Computed values

We ran PBE on TaRuN (P4/nmm) and found that its unit-cell parameter a is 3.024 angstrom, its c is 7.980 angstrom, its ρ is 13.48 g cm⁻³, its average nearest-neighbor distance ⟨d_NN⟩ is 2.141 angstrom and its shortest interatomic distance d_min is 2.127 angstrom. When Li8ZrO6 (R-3) is calculated with PBEsol, the unit-cell parameter a is 5.458 angstrom and the c is 15.42 angstrom. When the In(10-10) surface (P6_3/mmc) (8.7 Å thick layer) is calculated with PBEsol, the specific surface energy is 0.43 J/m^2. Measurements on In (I4/mmm) find a mean surface energy of 0.63 J/m² (generally measured just below melting point). When InAl2AsSb2 (Cm) is calculated with PET-OMat-S+D3(BJ) (machine-learned potential), the lowest ω_opt(Γ) (< 0 if imaginary) is 49.19 1/cm. We ran PBE+D3(BJ) on ordered In0.5Ga0.5S (P-6m2) and found that its unit-cell parameter a is 3.734 angstrom and its c is 15.71 angstrom. When Sn2Cu5Te7 (C2) is calculated with r2SCAN, the electronic density of states near the Fermi level (within about 0.4 eV) is 0.252 states/eV per atom. When Ga substituting for Al in RuAl (P4/mmm) (under -2.4% of biaxial strain in the (001) plane, 1 in 16) is calculated with PBEsol, the ΔE_sub is 0.61 eV. When the ZrO2(100) surface (Pca2_1) (10.5 Å thick layer) is calculated with vdW-DF-cx, the EA is 3.61 eV. Experimentally, ZrO2 (phase not stated) has an electron affinity of 2.5 eV. When GaAl2PAs2 (Cm) is calculated with r²SCAN+D3(BJ)-ATM, the ΔH_f is -0.59 eV/atom. We ran PBEsol on the (11-20) surface of ScAlN2 (P3m1) (6.7 Å film) and found that its ionization potential is 4.45 eV. When the NbN(110) surface (I4_1md) (17.5 Å thick layer) is calculated with r2SCAN, the average nearest-neighbor distance ⟨d_NN⟩ is 2.180 angstrom, the vertical distance between the film's topmost and bottommost nuclei is 16.29 angstrom and the shortest interatomic distance d_min is 2.112 angstrom. We ran PBE on a neutral W interstitial in ZrWCB (R3m) (28-atom cell) and found that its electronic density of states near the Fermi level (within about 0.4 eV) is 0.337 states/eV per atom.